At the DD-RSH-CAM level, a Co interstitial defect (Coᵢ) in ZnTe (zinc telluride) (remark: a lower state may be missing; spin-orbit coupling matters here, and is left out; less sure for a partly filled d or f shell; a charge may not be stable; this method missed its lab check) shows a trap level Et − Ev (+1/0) of 2.60 eV, a trap depth Ec − Et (+1/0) of 0.21 eV, a trap level Et − Ev (0/-1) of 2.67 eV and a trap depth Ec − Et (0/-1) of 0.13 eV.

At the rev-vdW-DF2 level, an ordered monolayer of the carboxylic acid C5H10O2 (R-COOH → RCOO* + H*, R = butyl, H* on a surface anion) on bare (0001)-oriented α-Al₂O₃ substrate (2.56 molecules per nm², 1 per cell) (remark: this kind of calculation missed its lab check; such changes were mostly too negative) shows a work function shift ΔΦ on coating (vacuum-level step, excluding band bending) of -0.99 eV.